Calculated properties

We ran r2SCAN+D4 on Ga2TeSe (space group P-6m2) and found that its E_form is -0.52 eV atom⁻¹. We ran LDA on ScCl3 (space group R-3) and found that its E_form is -2.42 eV atom⁻¹. In the lab, it shows a formation enthalpy of -922 kJ/mol (298 K). We ran SCAN on Co2IrAl3 (space group P-3m1) (remark: doubtful: it includes the strain energy of another functional's geometry) and found that its E_form is -0.87 eV atom⁻¹. When CsPbF3 (space group Amm2) is calculated with PBE, the E_form is -2.53 eV atom⁻¹.